compound; space group; method; vib. free energy (50 K) [meV atom⁻¹]; vib. free energy (100 K) [meV atom⁻¹]; vib. free energy (200 K) [meV atom⁻¹]; vib. free energy (298 K) [meV atom⁻¹]; vib. free energy (600 K) [meV atom⁻¹]; vib. free energy (1000 K) [meV atom⁻¹]
TaO2 (tantalum dioxide); I41/a; r²SCAN; 65; 64; 54; 37; -51; -223
Lu2W3O12 (lutetium tungstate); Pbcn; r²SCAN; 67; 64; 49; 26; -79; -273